{"formula": "trigonal GaB2P2Sb", "sg": "P3m1", "xc": "PET-OMat-S (machine-learned potential)", "compression modulus [GPa]": 99}
{"formula": "orthorhombic Au8La2SrBa", "sg": "Immm", "xc": "PET-OMat-S (machine-learned potential)", "compression modulus [GPa]": 53}
{"formula": "orthorhombic Ga2Al3P3Se3", "sg": "Pmm2", "xc": "MACE-MPA-0 (machine-learned potential)", "compression modulus [GPa]": 56}
{"formula": "tetragonal RhBaGeSi2", "sg": "I4mm", "xc": "PBEsol", "compression modulus [GPa]": 96}
{"formula": "cubic In4Pt", "sg": "Pm-3m", "xc": "PET-OMat-S (machine-learned potential)", "compression modulus [GPa]": 47}
{"formula": "trigonal Te", "sg": "P3121", "experimental value": "bulk modulus 23.3 GPa (298 K)", "xc": "r2SCAN", "compression modulus [GPa]": 16}
{"formula": "rhombohedral Rh3InSr2O8", "sg": "R3m", "xc": "PBEsol", "compression modulus [GPa]": 126}
{"formula": "cubic RuLa", "sg": "Pm-3m", "xc": "HSE06", "compression modulus [GPa]": 98}
{"formula": "tetragonal CuNiCo", "sg": "I4mm", "xc": "PBEsol", "compression modulus [GPa]": 208}
{"formula": "monoclinic Pt6Fe3Sc2Zr", "sg": "C2/m", "xc": "PBEsol", "compression modulus [GPa]": 204}
{"formula": "monoclinic Sc6AsP2S3", "sg": "C2/m", "xc": "PET-MAD-S 1.6 (machine-learned potential)", "compression modulus [GPa]": 88}
{"formula": "tetragonal GaMg2NaO4", "sg": "I-42m", "xc": "PBEsol", "compression modulus [GPa]": 95}